Simulation summary

* α-Al2O3 [R-3c], Ca atom occupying an Al lattice site next to interstitial Cu, charge -1, spin 1/2, about C3 symmetry, nucleus: O with 4 Al at 1.80 to 2.00 Å, 4.42 Å from the atom with the most spin, mean of 3 alike: r2SCAN on HSE06 geometries (remark: this charge is never the stable one; the sign means little, as η is near 1) ¹⁷O quadrupolar coupling constant CQ -2.10 MHz
* ferroelectric orthorhombic HfO2, Ti atom occupying a Hf lattice site next to interstitial H, charge +2, spin 1/2, about C1 symmetry, nucleus: O with 1 Ti at 1.89 Å and 2 Hf at 2.23 to 2.55 Å, 2.23 Å from the atom with the most spin: r2SCAN on HSE06 geometries (remark: the electron may be partly the host's own) ¹⁷O quadrupolar coupling constant CQ -6.14 MHz, atomic spin population (Voronoi partitioning) 0.439 electrons